Calculated properties

Crystal, Case, Method, Remark, Result
hydroxylated m-ZrO2(-111) with 4.5 bridging OH/nm², "tetrakis(dimethylamido)hafnium adsorbed on a full inhibitor layer of butylphosphonic acid (bound by BuPO3H2 + OH* → PC4H10O3* + H2O; 4.5 per nm²), 1.33 nm² supercell, gas pressure 10 Pa", transition-state theory on optB88-vdW//r2SCAN+rVV10, not checked against measurements; the reference layer relaxed to a lower form; with estimated vibrations, "log10 of the equilibrium fractional coverage by the intact molecule at 250 °C, ignoring reactions -6.5"
substitutional Ge at a lattice site 0.7 Å below the stepped Mo(321) surface, -, BEEF-vdW on rescaled rev-vdW-DF2 geometries, the same calculation in rev-vdW-DF2 missed its lab check on pure metals, "substitutional formation energy E_form (Ge supplied by solid germanium, Mo removed to solid molybdenum) -1.38 eV; seg. energy (ref. like site at depth 4.0 Å, negative favors this site) -1.54 eV"